{"compound": "BaAu3Ge", "space_group": "#107", "method": "r2SCAN+SOC", "electronic DOS in a window of about ±0.2 eV centered on the Fermi energy [states/eV per atom]": 0.402}
{"compound": "TaNb2MoGe8", "space_group": "Pm", "method": "hybrid DFT (HSE06)", "electronic DOS in a window of about ±0.4 eV centered on the Fermi energy [states/eV per atom]": 0.358}
{"compound": "GaAl3N3As", "space_group": "P3m1", "method": "r2SCAN+SOC", "electronic DOS in a window of about ±0.4 eV centered on the Fermi energy [states/eV per atom]": 0.087}
{"compound": "Pb2CdSSe2", "space_group": "Imm2", "system": "neutral Se-on-S antisite, 30-atom cell, from the pure elements", "method": "DFT (r2SCAN)", "energy of formation [eV]": 0.03}
{"compound": "Zr6RuSe2", "space_group": "#189", "method": "DFT (r2SCAN)", "electronic DOS in a window of about ±0.4 eV centered on the Fermi energy [states/eV per atom]": 0.728, "arithmetic mean of the Voigt and Reuss shear moduli [GPa]": 60.74, "Hill Young's modulus EH [GPa]": 157.0, "second-order elastic constant C11 [GPa]": 198.1, "second-order elastic constant C12 [GPa]": 82.59, "second-order elastic constant C13 [GPa]": 96.48}
{"compound": "MgGa2Al2", "space_group": "#139", "system": "V_Mg⁰ center, 45-atom cell, from the pure elements", "method": "DFT (PBEsol)", "energy of formation [eV]": 0.79}
{"compound": "La2Se3 (lanthanum(III) selenide)", "space_group": "#167", "method": "DFT (r2SCAN)", "volume per atom [A^3/atom]": 33.6}
{"compound": "CaIrFeGe2", "space_group": "#119", "system": "Ba_Ca center, 1 in 5", "method": "hybrid DFT (HSE06)", "electronic DOS in a window of about ±0.4 eV centered on the Fermi energy [states/eV per atom]": 0.319, "near-EF spin polarization [%]": 20.60, "M_tot per cell [μ_B]": 16.22, "largest local spin magnetic moment μ_spin [μ_B]": 3.259}
{"compound": "PdNb2Se3S3", "space_group": "#8", "method": "r2SCAN+D3(BJ)", "ΔHf [eV per atom]": -0.93}
{"compound": "GaAl3BAs5(11-20) slab", "space_group": "#160", "system": "3.9 Å film", "method": "DFT (PBEsol)", "E_surf [J m-2]": 0.54}
{"compound": "BaCaSn(010) slab", "space_group": "#62", "system": "10.5 Å film", "method": "DFT (r2SCAN)", "E_surf [J m-2]": 0.67}
{"compound": "Ca2Zn3In", "space_group": "#8", "system": "Hg_In center, 1 in 4", "method": "r2SCAN+SOC", "electronic DOS in a window of about ±0.4 eV centered on the Fermi energy [states/eV per atom]": 0.458}